Simulation summary

With GGA-PBEsol, we obtain for a V_N× center (site 1 of 5) in monoclinic Hf5TiCN5 (space group Pm, no. 6) (24 atoms per supercell) a density of states within about 0.4 eV of the Fermi level of 0.320 states/eV per atom.